DFT results

orthorhombic CsScSeTe (#25) | LDA (remark: doubtful: it includes the strain energy of another functional's geometry) | formation enthalpy: -1.14 eV atom⁻¹
rhombohedral AuAgPb<sub>6</sub> (#166) | PET-OMat-S (machine-learned potential) | formation enthalpy: 0.06 eV atom⁻¹
WMo2HfTe8 (Pm) | PBE+D3(BJ) | formation enthalpy: -0.29 eV atom⁻¹
trigonal Pt<sub>2</sub>Ge<sub>3</sub> (#164) | PBE | formation enthalpy: -0.24 eV atom⁻¹
cubic V<sub>4</sub>FeS<sub>8</sub> (#216) | r2SCAN (remark: doubtful: it includes the strain energy of another functional's geometry) | formation enthalpy: -1.01 eV atom⁻¹
hexagonal Er<sub>9</sub>W<sub>4</sub>Mn (#194) | PBE | formation enthalpy: 0.22 eV atom⁻¹
MoVN2 (P4/mmm) | PET-OMAD-S (machine-learned potential) | formation enthalpy: -0.69 eV atom⁻¹
trigonal NbReS<sub>4</sub> (#164) | PBEsol (remark: doubtful: it includes the strain energy of another functional's geometry) | formation enthalpy: -0.72 eV atom⁻¹